DFT-r2SCAN gives the Y-Cu-Zn compound Y₃Cu₃Zn₈ (Immm, #71) a hyperbolic bandwidth of 0.00 eV and an average interband ε₂ between 800 and 2500 nm of 50.